First-principles data

Calculations on a Hf atom (in C6H18HfN3; bonded to 3 N, and to 3 O of the surface) of reacted Hf(NMe2)4 (split into C6H18HfN3 (on O and Ti) and C2H6N (on Ti)) on bare TiO₂ rutile (110) surface (coverage 0.87 per nm²) with r2SCAN ΔSCF on r2SCAN+rVV10 geometries (remark: its lab check passed, but had no case like this; its calibration, in a metal, may not carry over; other products may be lower; less sure for a transition metal in a compound) yield a Hf 4f7/2 core-level binding energy (CLBE, from the surface's pre-adsorption vacuum level, aligned to one measured peak) of 22.06 eV.